First-principles data

Crystal & Method & Result \\
\hline
cubic Xe(100) deposited on sodalite-type Ca₄Al₆O₁₃(100) & r2SCAN+rVV10 with HSE06 band edges & Ev(Xe) - Ev(Ca₄Al₆O₁₃) -1.92 eV; Ec(Xe) - Ec(Ca₄Al₆O₁₃) -0.546 eV \\
orthorhombic MoO₃(100) deposited on tetragonal SnO(001), lattice match 2 & r2SCAN+rVV10 with HSE06 band edges & Ev(MoO₃) - Ev(SnO) -2.53 eV; Ec(MoO₃) - Ec(SnO) 0.429 eV \\